Computed values

At the WC level, GaTe (gallium telluride) [Pm-3m] (remark: doubtful) shows a density of states within about 0.2 eV of the Fermi energy of 0.605 states/eV per atom.
At the DFT-PBE level, W4NbTaTi2 [P2/m] (+1.5% [100] uniaxial strain, lateral dimensions fixed) shows a density of states within about 0.2 eV of the Fermi energy of 1.138 states/eV per atom.
At the revPBE level, L10 FeNi [P4/mmm] shows a density of states within about 0.2 eV of the Fermi energy of 0.662 states/eV per atom, a ⟨v_F⟩ of 4.517 10⁵ m/s, a degree of spin polarisation around E_F of -51.23 % and a maximum spin magnetic moment on a single atom of 2.697 μ_B. Measurements on Fe0.5Ni0.5 (alloy, Fm-3m) find an ordered moment of 2.54 μB (single crystal, for Fe, 300 K, disordered, neutron scattering).
At the DFT (LDA) level, Ni3PdCo2Fe2 [Pmm2] shows a density of states within about 0.2 eV of the Fermi energy of 0.768 states/eV per atom, a degree of spin polarisation around E_F of -57.71 % and a maximum spin magnetic moment on a single atom of 2.861 μ_B.
According to DFT-PBE, Pb2HfRuO6 [Fm-3m] has a density of states within about 0.2 eV of the Fermi energy of 0.281 states/eV per atom, a degree of spin polarisation around E_F of -92.81 % and a maximum spin magnetic moment on a single atom of 1.046 μ_B.
According to DFT-PBE, Fe3C2 [I4/mmm] has a density of states within about 0.2 eV of the Fermi energy of 0.969 states/eV per atom, a degree of spin polarisation around E_F of -43.46 % and a maximum spin magnetic moment on a single atom of 2.122 μ_B.
According to revTPSS, Ga3In5 [Pmmm] has a density of states within about 0.2 eV of the Fermi energy of 0.422 states/eV per atom.
According to RPBE, B2 GaCo has a density of states within about 0.2 eV of the Fermi energy of 0.643 states/eV per atom and a ⟨v_F⟩ of 2.576 10⁵ m/s.
At the DFT (LDA) level, TaHfVSe6 [P3m1] shows a density of states within about 0.2 eV of the Fermi energy of 0.510 states/eV per atom, a degree of spin polarisation around E_F of 11.69 % and a maximum spin magnetic moment on a single atom of 0.837 μ_B.
At the rev-vdW-DF2 level, MoPI [P-6m2] shows a density of states within about 0.2 eV of the Fermi energy of 0.834 states/eV per atom.
At the rVV10 level, PbCoH3 [Cmcm] shows a density of states within about 0.2 eV of the Fermi energy of 0.468 states/eV per atom.
At the DFT-r2SCAN level, TiPtSi [F222] shows a density of states within about 0.2 eV of the Fermi energy of 0.799 states/eV per atom.
According to SCAN, TlPd5As [P4/mmm] (-2% [100] uniaxial strain) has a density of states within about 0.2 eV of the Fermi energy of 0.153 states/eV per atom.
According to DFT-r2SCAN, ZrGeSi [Fdd2] (under 1.5 GPa) has a density of states within about 0.2 eV of the Fermi energy of 0.302 states/eV per atom.
At the DFT-PBEsol level, BaLaCo2O6 [P4/mmm] (-2% biaxial strain in the (001) plane) shows a density of states within about 0.2 eV of the Fermi energy of 0.831 states/eV per atom, a degree of spin polarisation around E_F of -78.95 %, an E_strained − E_unstrained of 6.435 meV atom⁻¹ and an average in-plane stress (tensile positive) of -4.119 GPa.
At the WC level, NiCrSe2 [P-3m1] shows a density of states within about 0.2 eV of the Fermi energy of 0.594 states/eV per atom, a degree of spin polarisation around E_F of 52.63 % and a maximum spin magnetic moment on a single atom of 2.813 μ_B.
At the DFT-PBEsol level, NiHf6Sb2 [P-62m] shows a density of states within about 0.2 eV of the Fermi energy of 0.586 states/eV per atom.
According to GFN1-xTB (tight binding), Si2CGe [Pmn21] (+0.75% biaxial strain parallel to (001)) (remark: doubtful: it relaxed to a cell whose proportions differ from the given one's by over 8%) has a density of states within about 0.2 eV of the Fermi energy of 0.063 states/eV per atom, an E_strained − E_unstrained of 1.510 meV atom⁻¹ and an average in-plane stress (tensile positive) of 2.027 GPa.
According to DFT-PBEsol, MoWSi4 [C2/m] has a density of states within about 0.2 eV of the Fermi energy of 0.085 states/eV per atom.
At the WC level, niobium indium carbide MAX phase (+0.75% biaxial strain parallel to (11-20)) shows a density of states within about 0.2 eV of the Fermi energy of 0.463 states/eV per atom.
At the DFT-PBE level, ZnSiBi2 [P3m1] shows a density of states within about 0.2 eV of the Fermi energy of 0.336 states/eV per atom and a ⟨v_F⟩ of 4.026 10⁵ m/s.
According to DFT-PBE, Pt3Ag [Cmmm] (-1.5% uniaxial strain along [001]) has a density of states within about 0.2 eV of the Fermi energy of 0.856 states/eV per atom.
At the DFT-PBE level, SnIn3Cu2Ni2 [Pmm2] (at the lattice parameters of Au2Cu2In3Sn) shows a density of states within about 0.2 eV of the Fermi energy of 0.586 states/eV per atom.
According to DFT-PBEsol, Ni2Co3Mn3N2 [P-4m2] has a density of states within about 0.2 eV of the Fermi energy of 1.001 states/eV per atom and a maximum spin magnetic moment on a single atom of 2.167 μ_B.
According to rev-vdW-DF2, BiZnPbCl [P-6m2] has a density of states within about 0.2 eV of the Fermi energy of 0.272 states/eV per atom.
At the LAK level, CaS3 [Pmm2] (at 0.5 GPa) (remark: doubtful) shows a density of states within about 0.2 eV of the Fermi energy of 0.149 states/eV per atom.
According to SCAN, PbK4P2 [R-3m] has a density of states within about 0.2 eV of the Fermi energy of 0.934 states/eV per atom.
According to PBE+D3(BJ), MoVS2Se2 [P-6m2] (at the lattice parameters of WMoS2Se2) has a density of states within about 0.2 eV of the Fermi energy of 0.228 states/eV per atom, a degree of spin polarisation around E_F of -5.18 % and a maximum spin magnetic moment on a single atom of 0.808 μ_B.
According to DFT-PBE, B2 MoW [Pm-3m] has a density of states within about 0.2 eV of the Fermi energy of 0.524 states/eV per atom, a ⟨v_F⟩ of 6.206 10⁵ m/s, a Voigt–Reuss–Hill shear modulus of 136.6 GPa, a Young's modulus E in the Hill approximation of 353.0 GPa, a stiffness matrix element C11 of 492.6 GPa and a stiffness matrix element C12 of 177.4 GPa.
At the DFT-PBE level, WNbC [P3m1] (-1% [11-20] uniaxial strain) shows a density of states within about 0.2 eV of the Fermi energy of 0.362 states/eV per atom and a ⟨v_F⟩ of 6.341 10⁵ m/s.
According to r2SCAN+rVV10, VWZr2N4 [Cm] has a density of states within about 0.2 eV of the Fermi energy of 0.392 states/eV per atom.
According to optB88-vdW, Nb2TaC3 [Amm2] has a density of states within about 0.2 eV of the Fermi energy of 0.813 states/eV per atom.